Simulation summary

r²SCAN run on nickel monosilicide (#62), MnP-type structure, axes b < a < c, in compression along [001], other stresses relaxed finished: stiffness of the softest long-wavelength acoustic wave (at 8% compressive strain) = 4.4 GPa